Calculated properties

According to r2SCAN, Sc replacing Al (Sc_Al) in yttrium aluminum nitride YAl3N4 (Cm, monoclinic) (an ordered alloy, on the 2a site with 4 N neighbours at a mean 1.95 Å) (remark: this charge state isn't settled) has a distance between Sc and its nearest neighbor N in the +2 charge state of 2.07 Å, a distance of the Sc atom from the lattice site, charge +2 of 0.63 Å, a distance between Sc and its nearest neighbor N in the +1 charge state of 2.03 Å and a distance of the Sc atom from the lattice site, charge +1 of 0.17 Å.

According to r2SCAN, vacancy-mediated Mn diffusion in niobium nitride NbN (P-6m2, hexagonal) (on Nb's site, paired with a vacancy of Nb) (remark: this method missed its lab check) has an extrinsic diffusion activation energy (fixed vacancy concentration) of 2.33 eV.

According to r2SCAN+rVV10, lithium- and niobium-codoped wurtzite GaN, with 16.7% and 16.7% of cation sites occupied, respectively (stress-free, one quasi-random Ga32Li8Nb8N48 cell, uniform polarization reversal through the layered hexagonal structure) has a volume per cation at the transition state of 22.70 Å³ and a c/a ratio in the transition-state geometry of 1.362.

According to HISS + one-dimensional multiphonon theory with HSE06 coupling, Pb on Ga's site in beta-Ga2O3 (C2/m) (on the Ga site with 6 O neighbours at a mean 2.00 Å, net spin 0 μB at charge +1 and 1 μB at charge 0) (remark: one charge is never the lowest (negative U); from an extrapolated curve; near or past the s-wave limit, so it only shows fast capture; such values missed their lab check badly, and real capture can be far faster) has a σ_n(T = 300 K) for direct multiphonon capture of an electron at a defect of charge +1 of 2.4e-12 cm².